Q: What does harmonic transition-state theory on RPBE//rev-vdW-DF2 give for the ligand-dissociation step Pt(cyclo[CCHCHCHCH])(CH$_{3}$)$_{3}$* ⟶ Pt(CH$_{3}$)$_{3}$* + cyclo[CCHCHCHCH]* at the Pt(111) surface (remark: an adsorbate's ring lies on the surface, and has nearly left its metal; a pose with a barely broken bond is lower; the saddle has no imaginary mode on a rigid slab)?
A: The log10 of the forward rate constant in s⁻¹ (200 °C) is 12.4, the log10 of the forward rate constant in s⁻¹ (300 °C) is 12.5 and the log10 of the forward rate constant in s⁻¹ (400 °C) is 12.7.

Q: What does LAK with a full core hole on r2SCAN geometries give for an O atom (neighbours Zn at 1.92 Å (which has 4 O), In at 2.09 Å (6 O), In at 2.13 Å (5 O)) in a-InZnO (In:Zn = 1:1) (defect-free, melt-quenched sample 7, broadened by 1 eV, energy scale aligned to the experimental peak of ZnO) (remark: such values missed their lab check; a learned potential made the glass)?
A: The onset of the O K-edge absorption (where the cross-section reaches 0.25 Mb) is 531.20 eV, the centroid of the O K-edge absorption (over 528 to 548 eV) is 538.40 eV, the peak energy of the O K-edge absorption (1st of 3 peaks) is 533.1 eV, the peak energy of the O K-edge absorption (2nd of 3 peaks) is 536.2 eV and the peak energy of the O K-edge absorption (3rd of 3 peaks) is 543.4 eV.

Task: estimate the RPBE//r2SCAN+rVV10 result for the reaction O-In(acac)2* + H2O → O-In(OH)(acac)* + Hacac (co-reactant's ligand exchange; following O-H* + In(acac)3 → O-In(acac)2* + Hacac; the grafted In is bonded to two O of the surface) on amorphous InGaZnO4 with 6.9 OH per nm² (1.16 nm² cell) (remark: r2SCAN+rVV10 missed its lab check on barriers; a higher saddle may lie on the way; one patch of a glass that a learned potential made; the path ends above the lowest product, and the step's own rise may be far lower).
Answer: overall barrier (largest rise from any state to a later one, desorption included) 1.26 eV

Q: What does PBEsol ΔSCF on r2SCAN+rVV10 geometries give for a Cl atom (bonded to Al) of intact adsorbed AlCl3 on fluorinated m-HfO$_{2}$(001) with 7.6 bridging F/nm² (at a coverage of 0.95/nm²) (remark: its lab check passed, but had no case like this; one of several forms of this termination; the surface is metastable, as it has a lower form)?
A: The core-level Cl 2p3/2 binding energy (from the vacuum level of the adsorbate-free surface, calibrated to one measured line) is 204.45 eV.

Q: What does r2SCAN meta-GGA give for a free-standing [0001] NW (diameter 1 nm) of tantalum disilicide in P6$_{2}$22 (modeled as a periodic Ta$_{12}$Si$_{24}$ cell of 36 atoms) (remark: not checked against measurements; partly reconstructed from the ideal cut)?
A: The excess energy over the bulk crystal (0 K) is 0.786 eV/atom and the excess energy per nominal surface area (0 K) is 2.19 J/m².

Q: What does r2SCAN+rVV10 give for a single Co adatom on one layer of pseudomorphic Zn on Cu(100) (remark: the adatom is metastable, as it's lower once it enters or rearranges the surface; the adatom is partly embedded, or the surface buckles under it; probably depends on the cell's size; the added element's arrangement is assumed)?
A: The energy change on exchange with a surface atom is -0.522 eV.

Task: estimate the r2SCAN on HSE06 geometries result for a P–Mg defect pair (P$_{C}$–Mg$_{Si}$) in 4H-silicon carbide (4H polytype, charge +2, spin 3/2, on the quasi-cubic site of C and the quasi-cubic site of Si, about C3v symmetry, nucleus: C with 4 Si at 1.85 to 1.89 Å, 2.97 Å from the atom with the most spin, mean of 6 alike) (remark: in a test radical the isotropic part was over 25% off the all-electron value).
Answer: isotropic ¹³C hyperfine coupling a 1.61 MHz and axial ¹³C hyperfine coupling b (A∥ = a + 2b) 0.91 MHz

Q: What does rev-vdW-DF2 give for the band of the torsion of CH3 bonded to three Ru (one mode per cell) at the reacting site after the step AlMe2(OiPr) → AlMe(OiPr)* + Me* on clean Ru(0001) surface (lateral cell size 1.0 nm²) (remark: not checked against measurements; the product may have lower forms)?
A: The infrared intensity (per cell, field normal to the surface) is 0.0 km/mol.

Q: What does PBEsol ΔSCF on r2SCAN+rVV10 geometries give for an O atom (in C2H7O3Si; bonded to O and Si) of the adsorbed product of the step O-SiHMe2* + O3 → O-SiMe2(OOOH)* (earlier: SiH2Me2 binds at O-H and loses H as H2) on low-cristobalite SiO$_{2}$ (101) facet terminated by single silanols at 4.9/nm² (at a coverage of 0.61/nm²) (remark: its lab check passed, but had no case like this; the product may have lower forms)?
A: The core-level O 1s binding energy (from the vacuum level of the adsorbate-free surface, calibrated to one measured line) is 538.44 eV and the core-level O 1s binding-energy shift (relative to the substrate's own line) is 0.50 eV.

Task: estimate the PBE0-D3(BJ) on r2SCAN+rVV10 geometries result for the reaction Si-O + NH3 → Si-NH2 + H-O of one molecule with one Si-O bond in La$_{2}$Si$_{2}$O$_{7}$ in the amorphous state (attack at Si 4-fold coordinated by O, leaving O linked to 1 Si and 2 La at 86° and 165° to the reacting bond, one 1.64 Å bond chosen for low product energy) (remark: not checked against measurements; a learned potential made the glass; other bonds change too; the search is unsure in glasses with a metal).
Answer: energy of the molecule beside the bond before it reacts (relative to the free gas and the empty glass) -1.15 eV

Task: estimate the ωB97M-V//ωB97X-D3(BJ) result for the gas-phase dissociation Mo(vtms)(CO)4⁻ → Mo(vtms)(CO)3⁻ (rearranged) + CO (vtms: vinyltrimethylsilane) (remark: not checked against measurements).
Answer: dissociation energy at 0 K 1.32 eV

Task: estimate the DD-RSH-CAM result for Zr on Al's site in Ga3AlP4 in P-43m (an ordered alloy) (remark: less sure for a partly filled d or f shell; this method missed its lab check).
Answer: transition level above valence band (+1/0) 1.53 eV, transition level below conduction band (+1/0) 0.85 eV, transition level above valence band (0/-1) 2.18 eV and transition level below conduction band (0/-1) 0.19 eV

Q: What does HSE06 on r2SCAN geometries give for a single interstitial Na atom in a-HfAl$_{2}$O$_{5}$ (in charge state +1, E$_{F}$ = (E$_{VBM}$ + E$_{CBM}$)/2, averaged over the most favourable site per cell) (remark: not checked against measurements; a learned potential made the glass; the glass settled further in some cells)?
A: The solution energy (against a free Na atom) is -2.75 eV.

Task: estimate the LAK with a full core hole on r2SCAN geometries result for an O atom (neighbours In at 2.11 Å (which has 6 O), In at 2.14 Å (6 O), In at 2.18 Å (6 O), In at 2.43 Å (7 O), Zn at 2.49 Å (5 O)) in amorphous In-Ga-Zn-O (In:Ga:Zn = 3:1:2) (defect-free, melt-quenched sample 6, broadened by 1 eV, energy scale aligned to the experimental peak of ZnO) (remark: such values missed their lab check; a learned potential made the glass).
Answer: onset of the O K-edge absorption (where the cross-section reaches 0.25 Mb) 531.76 eV, centroid of the O K-edge absorption (over 528 to 548 eV) 538.46 eV, peak energy of the O K-edge absorption (1st of 3 peaks) 533.2 eV, peak energy of the O K-edge absorption (2nd of 3 peaks) 538.9 eV and peak energy of the O K-edge absorption (3rd of 3 peaks) 543.5 eV

Task: estimate the r2SCAN molecular dynamics result for the recoil ejection of CH from the surface of diamond(100)-(2×1), with one H on each dimer atom (center-of-mass impulse on CH along the outward normal, with its C atom 1.01 Å below the highest atom and 3 C-C bonds to the substrate, cell area 1.01 nm², T = 0 K) (remark: not checked against measurements).
Answer: outward kinetic energy left to the CH once it has escaped (estimated after a recoil of 15.74 eV) 0.44 eV

Task: estimate the DD-r2SCAN result for a P dopant on a N site in 2H-aluminum nitride (total spin moment of 1 μB in the +3 charge state and 0 μB in the +2 charge state) (remark: the same atoms are lower as another defect; such values missed their lab check).
Answer: relaxation energy (charge +3, from the geometry of charge +2) 0.84 eV, Huang Rhys factor (charge +3, from the geometry of charge +2) 14, effective phonon energy (charge +3, along the +3/+2 configuration coordinate) 53 meV, relaxation energy (charge +2, from the geometry of charge +3) 0.93 eV, Huang Rhys factor (charge +2, from the geometry of charge +3) 15 and effective phonon energy (charge +2, along the +3/+2 configuration coordinate) 57 meV